As2 Ba2 Ca1 (Cmc2_1, #36) by MACE-MPA-0 (machine-learned potential) -> Voigt–Reuss–Hill shear modulus 14.12 GPa, Hill Young's modulus EH 36.42 GPa, ν_VRH 0.289, speed of sound (longitudinal, polycrystalline) 3.368 km s⁻¹, polycrystalline shear wave velocity 1.834 km s⁻¹, Debye temperature derived from elastic moduli 183.2 K
Ti2CoNi3Si6 (Amm2) by MACE-MPA-0 (machine-learned potential) (remark: doubtful: it relaxed to a cell whose proportions differ from the given one's by over 8%) -> Voigt–Reuss–Hill shear modulus 50.52 GPa, Hill Young's modulus EH 136.7 GPa, ν_VRH 0.353, speed of sound (longitudinal, polycrystalline) 6.624 km s⁻¹, polycrystalline shear wave velocity 3.159 km s⁻¹, Debye temperature derived from elastic moduli 442.7 K
Cl6 In1 Li1 Rb2 (P4/mmm, #123) by PET-OMat-S (machine-learned potential) -> Voigt–Reuss–Hill shear modulus 9.81 GPa, Hill Young's modulus EH 24.99 GPa, elastic stiffness coefficient c11 48.86 GPa, elastic stiffness coefficient c12 11.60 GPa, elastic stiffness coefficient c13 9.79 GPa, elastic stiffness coefficient c33 20.26 GPa
rhombohedral Sb2Se3 by DFT-LDA -> Voigt–Reuss–Hill shear modulus 30.49 GPa, Hill Young's modulus EH 75.58 GPa, elastic stiffness coefficient c11 104.2 GPa, elastic stiffness coefficient c12 28.71 GPa, elastic stiffness coefficient c13 30.93 GPa, elastic stiffness coefficient c33 59.48 GPa
antiperovskite Sc3InC (Pm-3m) by PET-MAD-S 1.6 (machine-learned potential) -> Voigt–Reuss–Hill shear modulus 81.64 GPa, Hill Young's modulus EH 191.5 GPa, elastic stiffness coefficient c11 212.1 GPa, elastic stiffness coefficient c12 40.23 GPa, elastic stiffness coefficient c44 78.89 GPa, ν_VRH 0.173
Ga4 P1 Sb3 (P-43m, #215) by GGA-PBEsol -> Voigt–Reuss–Hill shear modulus 34.15 GPa, Hill Young's modulus EH 85.48 GPa, elastic stiffness coefficient c11 90.05 GPa, elastic stiffness coefficient c12 41.03 GPa, elastic stiffness coefficient c44 42.64 GPa
CsRbFCl (P4/mmm) by PET-MAD-S 1.6 (machine-learned potential) -> Voigt–Reuss–Hill shear modulus 9.43 GPa, Hill Young's modulus EH 24.05 GPa, elastic stiffness coefficient c11 27.56 GPa, elastic stiffness coefficient c12 16.57 GPa, elastic stiffness coefficient c13 6.45 GPa, elastic stiffness coefficient c33 46.93 GPa
B2 ScAl by PET-OMAD-S (machine-learned potential) -> Voigt–Reuss–Hill shear modulus 43.71 GPa, Hill Young's modulus EH 109.7 GPa, elastic stiffness coefficient c11 92.82 GPa, elastic stiffness coefficient c12 65.12 GPa, elastic stiffness coefficient c44 89.63 GPa, ν_VRH 0.254
S4 W1 Zr1 (P-6m2, #187) by PBE+D3(BJ) -> Voigt–Reuss–Hill shear modulus 25.48 GPa, Hill Young's modulus EH 65.98 GPa, elastic stiffness coefficient c11 167.4 GPa, elastic stiffness coefficient c12 72.09 GPa, elastic stiffness coefficient c13 9.08 GPa, elastic stiffness coefficient c33 58.78 GPa
Al1 Nb1 O6 Sr2 (P4/mmm, #123) by MACE-MPA-0 (machine-learned potential) -> Voigt–Reuss–Hill shear modulus 99.76 GPa, Hill Young's modulus EH 248.9 GPa, elastic stiffness coefficient c11 308.8 GPa, elastic stiffness coefficient c12 88.13 GPa, elastic stiffness coefficient c13 95.52 GPa, elastic stiffness coefficient c33 301.7 GPa
Ga5PAs4 (I-4) by MACE-MPA-0 (machine-learned potential) -> Voigt–Reuss–Hill shear modulus 37.49 GPa, Hill Young's modulus EH 95.43 GPa, elastic stiffness coefficient c11 111.3 GPa, elastic stiffness coefficient c12 44.71 GPa, elastic stiffness coefficient c13 53.27 GPa, elastic stiffness coefficient c33 105.0 GPa
C4 Mo1 Nb1 Ti2 (P2/m, #10) by PET-MAD-S 1.6 (machine-learned potential) -> Voigt–Reuss–Hill shear modulus 154.4 GPa, Hill Young's modulus EH 384.1 GPa, ν_VRH 0.244, speed of sound (longitudinal, polycrystalline) 8.317 km s⁻¹, polycrystalline shear wave velocity 4.840 km s⁻¹, Debye temperature derived from elastic moduli 730.6 K